{"compound": "rutile TiO2/GeO2 (101) superlattice", "system": "alternating layers 1 and 3 cation planes thick, mechanically free", "method": "PBEsol", "remark": "not checked against measurements", "energy above the phase-separated mixture of 0.25 rutile TiO2 and 0.75 rutile GeO2 [meV per formula unit]": 64.0}